Computed values

1. OH-terminated amorphous SiO<sub>2</sub> (4.1 OH nm⁻²), C atom (in a molecule with no bond to the surface; bonded to H and 2 C; one of 5 alike) of intact adsorbed SiPh(OMe)3, at a coverage of 0.69/nm²: PBEsol ΔSCF on r2SCAN+rVV10 geometries (remark: not checked against measurements; one small patch, and a learned potential made the glass; the surface is metastable, as it has a lower form) core-level C 1s binding-energy shift (relative to C bonded to H and 2 C in gaseous SiPh(OMe)3, 1.39 and 1.39 Å from its heavy neighbours) -0.63 eV
2. bare monoclinic ZrO2(-111), C atom (in C9H24HfN3; bonded to 3 H and C; one of 3 alike) of the adsorbed product of the step Hf(NEtMe)4 → Hf(NEtMe)3* + NEtMe*, coverage 0.75 per nm²: r2SCAN ΔSCF on r2SCAN+rVV10 geometries (remark: not checked against measurements; the product may have lower forms) carbon 1s core-electron binding energy shift (ΔCEBE) from the C site with 3 H and one C as bonded neighbours in an isolated TEMAH molecule -0.15 eV, initial-state part of the C 1s shift (relative to C bonded to 3 H and C in gaseous Hf(NEtMe)4) 0.80 eV, final-state (screening) part of the C 1s shift (relative to C bonded to 3 H and C in gaseous Hf(NEtMe)4) -0.95 eV
3. clean α-Al<sub>2</sub>O<sub>3</sub>(0001) slab, C atom (in C4H12NSi; bonded to 3 H and Si; C-Si 1.86 Å) of the adsorbed product of the step SiMe2(NMe2)2 → SiMe2(NMe2)* + NMe2*, at a coverage of 0.73/nm²: r2SCAN ΔSCF on r2SCAN+rVV10 geometries (remark: not checked against measurements; the product may have lower forms) change in C 1s binding energy from that of C bonded to one Si and 3 H in bis(dimethylamino)dimethylsilane vapour -0.51 eV, initial-state C 1s CLS (ref.: C bonded to 3 H and Si in gas-phase BDMADMS) 0.37 eV, final-state contribution to the C 1s binding-energy shift relative to C bonded to 3 H and Si in gas-phase SiMe2(NMe2)2 -0.88 eV
4. diamond cubic Si (Fd-3m), N on Si's site next to interstitial C, charge +1, atom: C with 4 Si at 1.86 to 2.04 Å, part of the defect: HSE06 ΔSCF on r2SCAN geometries (remark: such values missed their lab check; one k-point can split like atoms by about 0.3 eV) C 1s binding energy minus that of carbon substituting for silicon in charge state 0 0.35 eV
5. fluorinated m-HfO<sub>2</sub>(-111) slab with 18.3 F atoms per nm² of surface, C atom (bonded to 3 H and Si; one of 2 alike) of intact adsorbed SiMe2(NMe2)2, at a coverage of 0.76/nm²: HSE06 ΔSCF on r2SCAN+rVV10 geometries (remark: not checked against measurements; the surface is metastable, as it has a lower form; a bond of the surface opens) change in C 1s binding energy from that of C bonded to one Si and 3 H in bis(dimethylamino)dimethylsilane vapour 2.60 eV
6. pristine Ru(0001), C atom (in CH3; bonded to 3 H, and to 3 Ru of the surface) of the adsorbed product of the step InMe3 → InMe2* + Me*, at a coverage of 0.99/nm²: PBEsol ΔSCF on r2SCAN+rVV10 geometries (remark: not checked against measurements; the product may have lower forms) shift in carbon 1s binding energy from that of carbon bonded to 3 H and In in trimethylindium vapour, on adding the work function of the surface without the adsorbate -0.07 eV
7. pristine Mo(110), C atom (bonded to O and Co, and to 3 Mo of the surface; one of 2 alike) of intact adsorbed CoCp(CO)2, at a coverage of 0.89/nm²: r2SCAN ΔSCF on r2SCAN+rVV10 geometries (remark: not checked against measurements) C 1s binding energy shift vs. C bound to O and Co in gaseous CpCo(CO)2 (adsorbate-free surface's work function added) -3.59 eV, initial-state part of the C 1s shift (relative to C bonded to O and Co in gaseous CoCp(CO)2, after adding the adsorbate-free surface's work function) 0.11 eV, final-state (screening) part of the C 1s shift (relative to C bonded to O and Co in gaseous CoCp(CO)2, after adding the adsorbate-free surface's work function) -3.70 eV
8. bare Ge(100), with buckled dimers (p(2×2)), C atom (in C2H5; bonded to 3 H and C) of reacted ZnEt2 (split into C2H5Zn (on Ge) and C2H5 (on Ge)), coverage 0.78 per nm²: r2SCAN ΔSCF on r2SCAN+rVV10 geometries (remark: not checked against measurements; other products may be lower) core-level C 1s binding-energy shift (relative to C bonded to 3 H and C in gaseous ZnEt2) -0.90 eV, initial-state part of the C 1s shift (relative to C bonded to 3 H and C in gaseous ZnEt2) 0.88 eV, final-state (screening) part of the C 1s shift (relative to C bonded to 3 H and C in gaseous ZnEt2) -1.78 eV